According to r²SCAN+rVV10, a free-standing (100) film of 4 cation layers cut from β (C2/m) Ga2O3 (indexed on a 12.2 × 3.0 × 5.8 Å cell, bare) (remark: not checked against measurements; the k-mesh can miss a band edge) has a mean ionization potential (IP) of the top and bottom surfaces of 7.34 eV, an electron affinity χ (two-surface average) of 4.46 eV and a theoretical electronic band gap (counting any surface states) of 2.87 eV.
At the r²SCAN + harmonic transition-state theory level, interstitial F diffusion in Ir [Fm-3m, No. 225] (under 1 bar of F2, as if the solution stayed dilute and no compound formed) (remark: not checked against measurements) shows a log10 P (permeability in atoms/m/s, T = 100 °C) of -58.2, a log10 P (permeability in atoms/m/s, T = 400 °C) of -24.1 and a log10 P (permeability in atoms/m/s, T = 800 °C) of -8.2.
According to ωB97M(2)//PBE0-D3(BJ), the gas-phase reaction CF3CHCHC(CF3)O → CF3CHCHCO + CF3 (remark: not checked against measurements) has a ΔH_rxn at 298 K of 333.4 kJ mol⁻¹.
At the LDA level, (B + Ta)-doped rutile TiO₂ (8-f.u. cell, Ti sites substituted with 1 B and 1 Ta) (lowest arrangement found, stress-free, space group P1, the ideal rutile cell's axes a ≤ b, single domain at 0 K and fixed strain) (remark: the same calculation in r2SCAN+rVV10 missed its lab check; the cell is polar, so this may be a frozen ferroelectric's response; undoped rutile TiO2 comes out much too soft) shows a mean static dielectric constant ε0 of 93.9, a static relative permittivity along the a axis of 97.4, a static permittivity εb of 118 and a static dielectric constant along c of 66.5.
At the r²SCAN+rVV10 level, yttrium- and scandium-doped Pca2_1 ZrO₂ with the two dopants on 6.25% and 6.25% of the cation sites respectively and 3.12% of the O sites vacant for charge compensation (stress-free, one quasi-random Zr28Y2Sc2O62 cell, single domain, axis 1 the long one and 3 along the polarization as counted from fluorite) (remark: not checked against measurements; a more distorted form of the stress-free polar phase is lower) shows a piezoelectric charge constant d33 of -1.8 pm/V, a piezoelectric charge constant d31 of 1.5 pm/V, a piezoelectric charge constant d32 of -4.4 pm/V, a piezoelectric charge constant d15 of 0.3 pm/V, a piezoelectric charge constant d24 of 11.0 pm/V and a piezoelectric strain coefficient d33,f of a laterally clamped film, along c of -2.79 pm/V.
According to CCSD(T)//ωB97X-D3(BJ), the reaction TiF₄(g) + e⁻ → TiF₃⁻(g) + F(g) (remark: not checked against measurements; spin-contaminated) has a thermochemical onset at 0 K of 4.78 eV.
At the rev-vdW-DF2 level, Ru(cyclo[C(CHCH3)CHCHCHCH])(EtCp) adsorbed on Ru/Si-terminated CsCl-type RuSi(110) shows a nearest-neighbour Ru_ads–Si_surf distance of 2.40 Å, a shortest bond from adsorbate Ru to surface Ru of 2.91 Å, a nearest-neighbour C_ads–Ru_surf distance of 2.17 Å, a longest carbon-carbon bond length in the adsorbate of 1.52 Å, a length of the longest Ru-C bond within the adsorbed species of 2.52 Å and an intra-adsorbate Ru–H bond length of 1.74 Å.
According to ωB97M-V/SMD//B3LYP-D4 with no outer waters, the aqueous [Ga(C₂O₄)(H₂O)₄]⁺ ion (octahedral, singlet, ligand bound by 2 carboxyl O; ligand, in any protonation state: oxalate) has a minimum WBI of the Ga–O bonds to the ligand's carboxyl donor atoms of 0.45, a highest WBI among the bonds from Ga to the ligand's carboxyl O atoms of 0.46, a smallest Ga–O(water) Wiberg bond index (WBI) of 0.37 and a max. WBI(Ga–OH2) of 0.39.
At the PBE0-D3(BJ)//ωB97X-D3(BJ) level, O-atom loss on electron ionization of gaseous PtO₃ (products: PtO₂⁺ + O + 2 e⁻) (remark: not checked against measurements) shows a thermochemical onset at 0 K of 13.98 eV.
At the PBEsol level, OsSi in the amorphous state (melt-quenched) (remark: not fully relaxed; a learned potential made the glass) shows a mass density (ρm) of 12.8 g cm⁻³ and a volume change from the Pm-3m crystal with as many atoms (uncertain by 0.5 points or more) of 11.5 %.
According to scalar-relativistic Hartree-Fock, the Rh–W pair (neutral atoms, isolated) (lowest electronic state found, relative to the separate atoms) (remark: not checked against measurements) has a pair potential V(r) at r = 0.9 Å of 385.8 eV and a pair potential V(r) at r = 1 Å of 231.0 eV.
According to HSE06 (partly with r²SCAN force constants) + T-matrix and Boltzmann transport, the Cu interstitial in cubic diamond (C) (charge +1, no free-carrier scattering, 1e20 defects/cm³) (remark: the same calculation in r2SCAN missed its lab check on dopants that give free carriers; from a small supercell, whose images affect the defect strongly) has a mean inverse phonon lifetime at 4 THz from defect-induced force-constant changes alone of 130 ns⁻¹, a mean inverse phonon lifetime at 6 THz from defect-induced force-constant changes alone of 1900 ns⁻¹, a mean inverse phonon lifetime at 8 THz from defect-induced force-constant changes alone of 450 ns⁻¹, a mean inverse phonon lifetime at 12 THz from defect-induced force-constant changes alone of 160 ns⁻¹, a mean inverse phonon lifetime at 16 THz from defect-induced force-constant changes alone of 240 ns⁻¹ and a mean inverse phonon lifetime at 24 THz from defect-induced force-constant changes alone of 240 ns⁻¹.